Q: What does HSE06+SOC give for the InSb₀.₁₂₅As₀.₈₇₅/In₀.₄₃₇₅Al₀.₅₆₂₅As₀.₈₇₅Sb₀.₁₂₅ heterojunction (substrate: GaSb(001))?
A: The conduction band offset ΔEc (positive if lower in InSb0.125As0.875) is 0.660 eV, the valence band offset ΔEv (positive if lower in In₀.₄₃₇₅Al₀.₅₆₂₅As₀.₈₇₅Sb₀.₁₂₅) is 0.143 eV, the calculated bandgap of InSb0.125As0.875 is 0.135 eV and the calculated bandgap of In₀.₄₃₇₅Al₀.₅₆₂₅As₀.₈₇₅Sb₀.₁₂₅ is 0.938 eV.

Task: estimate the r²SCAN result for Pt3Cu on amorphous ZrO2 (remark: a learned potential made the glass).
Answer: workfunction of the detached gate metal 5.02 eV and unrelaxed work of separation 1.63 J/m^2

Task: estimate the a dielectric-dependent hybrid+SOC result for the SrTi₀.₇₅Zr₀.₂₅O₃/SrGeO₃ heterojunction (substrate: NdGaO₃(001)).
Answer: valence band offset ΔEv (positive if lower in SrGeO₃) -0.144 eV, calculated bandgap of SrTi0.75Zr0.25O3 3.82 eV and calculated bandgap of SrGeO₃ 2.32 eV

Task: estimate the r2SCAN+rVV10 result for a KZnF₃(100) [Pm-3m]/BaHfN₂(001) [P4/nmm] junction.
Answer: work of separation W_sep 2.69 J/m^2, shortest nearest-neighbor distance across the interface 1.97 angstrom and interfacial dipole energy 2.52 eV

Task: estimate the r2SCAN+rVV10 with HSE06 band edges result for 4H SiC(10-10) on P42/mnm TiO2(110).
Answer: valence band offset ΔEv (positive if lower in TiO₂) 2.16 eV and conduction band offset ΔEc (positive if lower in TiO₂) 1.92 eV

Task: estimate the r2SCAN+rVV10 result for C2/m Ga2O3(100) on P42/mnm GeO2(100), fit 2.
Answer: work of separation W_sep 0.550 J/m^2, shortest nearest-neighbor distance across the interface 2.07 angstrom and interfacial dipole energy -0.0553 eV

Task: estimate the r2SCAN+rVV10 with HSE06 band edges result for Pnma NaMgF3(001) on Fd-3m La2Zr2O7(110).
Answer: valence band offset ΔEv (positive if lower in La₂Zr₂O₇) -3.24 eV and conduction band offset ΔEc (positive if lower in La₂Zr₂O₇) 0.825 eV

As measured, SiO2 (amorphous) has a Young's modulus of 75 GPa (298 K). As measured, SiO2 (amorphous, fused quartz) has a shear modulus of 31.2 GPa (298 K).
Task: estimate the r²SCAN result for beta-tridymite silica [P6₃/mmc, No. 194].
Answer: modulus of elasticity in shear 58 GPa and Young's modulus 154 GPa